Computed values

Calculations on Ga13In3 (No. 25) with DFT (r2SCAN) yield a mean Bader charge (In) of 0.27 e and a mean Bader charge (Ga) of -0.06 e.
Calculations on SnK (No. 142) with hybrid DFT (HSE06) yield a calculated band gap of 1.20 eV.
Calculations on KCuBr3 (P21/c) with r²SCAN+U+rVV10 yield a net moment of 0.00 μB per atom.
Calculations on Cu4Y3As4O2 (No. 139) with DFT (r2SCAN) yield a shear modulus of 39.3 GPa, a Young's modulus of 104 GPa, a Poisson ratio of 0.32, a density of 6.58 g/cm³, a hydrostatic bulk modulus of 93.0 GPa and a universal anisotropy index of 0.28.